{"formula": "Cd₄SeSn₂Te₅", "sg": "#156", "xc": "PBEsol", "remark": "doubtful", "mean density of states in a window of roughly ±0.4 eV centred on EF [states/eV per atom]": 0.282}
{"formula": "Co₂Cu₃NiSn₆", "sg": "#148", "case": "under an applied pressure of 4 GPa", "xc": "r2SCAN+SOC", "mean density of states in a window of roughly ±0.4 eV centred on EF [states/eV per atom]": 0.507}
{"formula": "AgKTe", "sg": "#189", "xc": "BEEF-vdW", "mean density of states in a window of roughly ±0.4 eV centred on EF [states/eV per atom]": 0.208}
{"formula": "Cu₄GaZr", "sg": "#216", "xc": "HSE06", "mean density of states in a window of roughly ±0.4 eV centred on EF [states/eV per atom]": 0.485, "frequency of the highest optical mode at Γ in the computed cell [cm^-1]": 324.5}
{"formula": "NbV₂", "sg": "#227", "xc": "r2SCAN+D3(BJ)-ATM", "mean density of states in a window of roughly ±0.4 eV centred on EF [states/eV per atom]": 1.284}
{"formula": "Bi₂NiPd₈Pt", "sg": "#12", "xc": "r2SCAN+SOC", "mean density of states in a window of roughly ±0.4 eV centred on EF [states/eV per atom]": 0.832}
{"formula": "ZrTa3SiGe3Te4", "sg": "Cm", "xc": "HSE12s", "mean density of states in a window of roughly ±0.4 eV centred on EF [states/eV per atom]": 0.331}
{"formula": "MoO₂Pb", "sg": "#12", "xc": "r2SCAN+rVV10", "mean density of states in a window of roughly ±0.4 eV centred on EF [states/eV per atom]": 0.451, "G_VRH [GPa]": 25.84, "E_Hill [GPa]": 71.93, "frequency of the highest optical mode at Γ in the computed cell [cm^-1]": 462.5, "maximum local spin moment [μ_B]": 1.757, "Poisson's ratio from the Hill-averaged bulk and shear moduli": 0.392}
{"formula": "CrN", "sg": "P63mc", "case": "on the lattice of MoN", "experimental value": "unstrained CrN (phase not stated): ordered moment 2.4 μB (for Cr, 77 K)", "xc": "PBEsol", "remark": "doubtful", "mean density of states in a window of roughly ±0.4 eV centred on EF [states/eV per atom]": 0.638, "degree of spin polarisation around EF [%]": 32.42, "maximum local spin moment [μ_B]": 1.518}
{"formula": "PtRu", "sg": "#123", "xc": "PBEsol", "mean density of states in a window of roughly ±0.4 eV centred on EF [states/eV per atom]": 1.308, "frequency of the highest optical mode at Γ in the computed cell [cm^-1]": 222.0}
{"formula": "Mg₃Ni₅PdSb₃", "sg": "#44", "xc": "PBEsol", "mean density of states in a window of roughly ±0.4 eV centred on EF [states/eV per atom]": 0.444, "G_VRH [GPa]": 39.92, "E_Hill [GPa]": 107.9, "frequency of the highest optical mode at Γ in the computed cell [cm^-1]": 293.3, "mixing enthalpy with respect to Fm3̄m MgPd₂Sb and Fm3̄m MgNi₂Sb [meV/atom]": 13.19, "Poisson's ratio from the Hill-averaged bulk and shear moduli": 0.352}
{"formula": "B2 VRu", "sg": "Pm-3m", "xc": "PBEsol", "mean density of states in a window of roughly ±0.4 eV centred on EF [states/eV per atom]": 1.621, "G_VRH [GPa]": 90.03, "E_Hill [GPa]": 243.7, "C11 [GPa]": 366.8, "C12 [GPa]": 231.7, "C44 [GPa]": 109.1}